Simulation summary

compound  space group  theory  mean-field T_N from linear-response exchange constants [K]
KCoFe3O7  P3  r²SCAN linear response, mean field  1686
CsAgFe2Te4  P2, No. 3  r²SCAN linear response, mean field  1424